PaNi (space group Cmcm) / phonons alone in PBEsol, at 300 K / electron mean free path at 300 K 4.3 nm
Ru2AlSi (space group Fm-3m) / phonons alone in PBEsol, at 300 K / electron mean free path at 300 K 15.5 nm
La2Ni2Sn (space group Immm) / phonons alone in PBEsol, at 300 K / electron mean free path at 300 K 4.9 nm
Y2Ni2Sn (space group Immm) / phonons alone in r2SCAN, at 300 K / electron mean free path at 300 K 4.7 nm
KPtP (space group P213) / phonons alone in PBEsol, at 300 K / electron mean free path at 300 K 10.8 nm
Na3Ir4As4 (space group I-43m) / phonons alone in PBEsol, at 300 K / electron mean free path at 300 K 5.5 nm
ScTaOs2 (space group Fm-3m) / phonons alone in PBEsol, at 300 K / electron mean free path at 300 K 101.3 nm
MgZr4C3 (space group R-3m) / phonons alone in PBEsol, at 300 K / electron mean free path at 300 K 13.0 nm
ScPtGa5 (space group P4/mmm) / phonons alone in PBEsol, at 300 K / electron mean free path at 300 K 6.4 nm
Ti5Sn3Se (space group P63/mcm) / phonons alone in r2SCAN, at 300 K / electron mean free path at 300 K 4.5 nm
Nb2MoOs (space group Fm-3m) / phonons alone in PBEsol, at 300 K / electron mean free path at 300 K 17.9 nm
Sr4Pt4SiP3 (space group R3) / phonons alone in r2SCAN, at 300 K / electron mean free path at 300 K 1.7 nm